DFT results

| crystal | system | method | remark | result |
|---|---|---|---|---|
| hydrogenated amorphous silicon-carbon alloy (a-SiC:H) with 42 at.% H (model composition Si40C44H60) | reaction Si-CH3 + HBr → Si-Br + CH4 of one molecule with one Si-CH3 bond, bond length 1.86 Å (representative site), attacked Si bonded to 4 C, leaving C bonded to 3 H and 1 Si, angles to the bond 107°, 113° and 114°, precursor state with the molecule alongside | r2SCAN+rVV10 | the glass is a bond-switching model | q_Bader(attacked Si) 2.75 e; Bader charge q(C) of the leaving atom -0.78 e; q_Bader(Br of the molecule) -0.23 e; atoms-in-molecules (AIM) net charge of the transferred hydrogen 0.20 e |
| α-cristobalite SiO2(101) with 4.9 NH2 per nm² | surface N atom (bonded to 2 H and Si, and to Al of the adsorbate; donating an H bond to N; 0.3 Å below the adsorbate-free surface's top heavy atom) beside the adsorbed product of the step N-H* + AlMe2(OiPr) → N-AlMe(OiPr)* + CH4, coverage 0.61 per nm² | HSE06 ΔSCF on r2SCAN+rVV10 geometries | its lab check passed, but had no case like this; one of several forms of this termination; the surface is metastable, as it has a lower form; the product may have lower forms | E_B(N 1s) (adsorbate-free surface E_vac = 0, calibrated to one experimental line) 404.46 eV |
| dissociation of adsorbed Rh(CH3C(O)CHC(CH2)O) into Rh* and CH3C(O)CHC(CH2)O* on Rh(100) | - | rev-vdW-DF2 | this method puts whole depositions too far uphill | ΔE_rxn (species adsorbed separately) 0.05 eV |
| polar orthorhombic (Pca21) Hf0.5Zr0.5O2 with Ca on 6.25% of the cation sites and compensating vacancies on 3.12% of the O sites | clamped to the polar phase's (111) plane at +2% biaxial strain, in its own lowest orientation, one quasi-random Hf15Zr15Ca2O62 cell | DFT-LDA | not checked against measurements | energy relative to the polar o-phase (Pca2_1) film 0.0 meV per formula unit |
| HCOOH* decomposition into HCO* and OH* on the Ir(211) surface carrying 1.6 acac groups per nm² | 1.82 nm² cell, acac: acetylacetonate | RPBE//rev-vdW-DF2 | not checked against measurements; the layer rearranges into a lower form than its reference; the layer has a lower arrangement that the search missed; the search may have missed a lower arrangement of the layer | ΔE_rxn (species adsorbed separately) -0.82 eV |
| m-hafnium oxide | W_Hf–H_i, charge 0, spin 1/2, about C1 symmetry, nucleus: W with 1 H at 1.64 Å and 7 O at 2.01 to 2.23 Å, part of the defect and with the most spin | PBEsol on HSE06 geometries | transition-metal guests' couplings missed their lab check; much of the isotropic part may be the PAW potential's error; the PAW potential made test molecules' isotropic parts too large; the orbital term is left out, and may be large; the isotropic part lacks core polarization | isotropic component of the ¹⁸³W hyperfine interaction -139 MHz |
| amorphous multicomponent oxide with In, Ga and Zn cations in a mole ratio of 1:1:4 | O atom (bonded to 2 In and 2 Zn; 3.37 Å from the defect) at an O vacancy holding one H (charge +1; as H on metal; the missing O was bonded to 2 In and 2 Zn; nearest metals In at 1.9 Å, Zn at 2.0 Å, Zn at 2.2 Å, In at 3.0 Å and Ga at 3.0 Å) | r²SCAN | such values missed their lab check; a learned potential made the glass | NQCC C_Q for ¹⁷O 2.44 MHz; η_Q 0.42 |
| polar orthorhombic HfO2 (space group 29) with cation-site Sc at 12.5% and compensating O vacancies on 3.12% of the O sublattice | on a (001) polar-phase template at +2% epitaxial strain, in its own energetically favored orientation, one Hf28Sc4O62 quasirandom configuration | HSE06 on r2SCAN+rVV10 geometries | not checked against measurements | highest occupied level relative to that of the polar Pca2_1 film, aligned at the anions -0.02 eV; CBM position referenced to the CBM of the polar Pca21 film, using anion alignment -0.03 eV |